Q: What does r²SCAN give for antifluorite K₂O?
A: The gravimetric heat capacity at constant volume (298 K) is 0.747 kJ/(kg K).

Task: estimate the r²SCAN+U result for NiSnF4 (space group P-1).
Answer: gravimetric heat capacity at constant volume (298 K) 0.519 kJ/(kg K)

Q: What does r²SCAN+rVV10 give for C₄H₂N₃O₄Rb (space group P2₁/c, #14)?
A: The gravimetric heat capacity at constant volume (298 K) is 0.695 kJ/(kg K).

Task: estimate the r²SCAN result for ordered Ca₂Ge₀.₅Si₀.₅ (space group R3̄m, #166).
Answer: gravimetric heat capacity at constant volume (298 K) 0.543 kJ/(kg K)

Q: What does r²SCAN+U give for CsCr(CO₃)₂ (space group R3̄, #148)?
A: The gravimetric heat capacity at constant volume (298 K) is 0.506 kJ/(kg K).

Q: What does r²SCAN+U give for Na3Li3Cr2F12 (space group Ia-3d)?
A: The gravimetric heat capacity at constant volume (298 K) is 0.962 kJ/(kg K).

Task: estimate the r²SCAN result for M-YTaO₄ (space group C2/c, #15).
Answer: gravimetric heat capacity at constant volume (298 K) 0.339 kJ/(kg K)

Q: What does r²SCAN+U+rVV10 give for FeSn₂F₆ (space group P1̄, #2)?
A: The gravimetric heat capacity at constant volume (298 K) is 0.499 kJ/(kg K).

Q: What does r²SCAN+U give for olivine MgMnSiO₄?
A: The gravimetric heat capacity at constant volume (298 K) is 0.710 kJ/(kg K).

Q: What does r²SCAN give for ilmenite-type LiNbO₃?
A: The gravimetric heat capacity at constant volume (298 K) is 0.638 kJ/(kg K).

Q: What does r²SCAN give for Na₂ZnSiO₄ (space group Pna2₁, #33)?
A: The gravimetric heat capacity at constant volume (298 K) is 0.728 kJ/(kg K).

Task: estimate the r²SCAN result for superfluorous phase B (Mg₁₀Si₃O₁₄F₄).
Answer: gravimetric heat capacity at constant volume (298 K) 0.856 kJ/(kg K)

Task: estimate the r²SCAN result for AgScSnS₄ (space group Imma, #74).
Answer: gravimetric heat capacity at constant volume (298 K) 0.400 kJ/(kg K)

Q: What does r²SCAN+U give for LaNiTeO6 (space group C2)?
A: The gravimetric heat capacity at constant volume (298 K) is 0.399 kJ/(kg K).

Task: estimate the r²SCAN result for olivine-type CaYGaO₄ (space group Pnma, #62).
Answer: gravimetric heat capacity at constant volume (298 K) 0.523 kJ/(kg K)

Q: What does r²SCAN give for Nd₂As₄O₉ (space group P1̄, #2)?
A: The gravimetric heat capacity at constant volume (298 K) is 0.400 kJ/(kg K).

Q: What does r²SCAN+rVV10 give for Cu2HgSiTe3S (space group Cm)?
A: The gravimetric heat capacity at constant volume (298 K) is 0.243 kJ/(kg K).

Q: What does r²SCAN+rVV10 give for AgIn3P2Se2 (space group P-4m2)?
A: The gravimetric heat capacity at constant volume (298 K) is 0.277 kJ/(kg K).

Task: estimate the r²SCAN+rVV10 result for BaAu₂SnSeS₃ (space group P1, #1).
Answer: gravimetric heat capacity at constant volume (298 K) 0.227 kJ/(kg K)

Task: estimate the r²SCAN+rVV10 result for Ag2ScAlSe4 (space group Pmn21).
Answer: gravimetric heat capacity at constant volume (298 K) 0.310 kJ/(kg K)

Task: estimate the r²SCAN result for CsNdP4O12 (space group P21).
Answer: gravimetric heat capacity at constant volume (298 K) 0.490 kJ/(kg K)

Q: What does r²SCAN+rVV10 give for Cs₂ZnBr₄ (space group Pnma, #62)?
A: The gravimetric heat capacity at constant volume (298 K) is 0.262 kJ/(kg K).

Task: estimate the r²SCAN result for Cs₃AlGe₂O₇ (space group C2/c, #15).
Answer: gravimetric heat capacity at constant volume (298 K) 0.368 kJ/(kg K)

Q: What does r²SCAN give for BaCdPF (space group P4/nmm, #129)?
A: The gravimetric heat capacity at constant volume (298 K) is 0.314 kJ/(kg K).